compound, system, theory, remark, ΔΦ [eV]
(111) face of bare copper, "ordered monolayer of the thiol C4H10S (R-SH → RS* + ½ H2, R = butyl), 5.21 molecules/nm², 2 per cell", rev-vdW-DF2, this kind of calculation missed its lab check; without the metal adatoms that real thiolates bind; such changes were mostly too negative, -1.46